Simulation summary

Ga35CdN36 in P3m1 by r2SCAN → ΔHf -0.60 eV/atom
Pt2OsMo3 in P2_1/m by r2SCAN → ΔHf -0.29 eV/atom
Fe42MoSi13As2 in I4mm by r2SCAN → ΔHf -0.18 eV/atom
BaCHF2 in P-3 by r2SCAN+rVV10 → ΔHf -2.57 eV/atom
Al3BC in P63cm by r2SCAN → ΔHf -0.20 eV/atom
MgNa2SiTe4 in Pc by HSE06 → ΔHf -0.71 eV/atom
V2Mo2O11 in P1 by r2SCAN+rVV10 → ΔHf -2.26 eV/atom
Ga2Mg2BaN4 in P4/m by r2SCAN+rVV10 → ΔHf -0.86 eV/atom
(NH4)2C2O4·H2O in Pba2 by r2SCAN+rVV10 → ΔHf -0.86 eV/atom
Cs2Be17NiHf18Te18 in C2 by r2SCAN+rVV10 → ΔHf -0.67 eV/atom
Pt2B in P6_3/mmc by r2SCAN → ΔHf -0.22 eV/atom
X1-gadolinium oxyorthosilicate by r2SCAN+rVV10 → ΔHf -3.63 eV/atom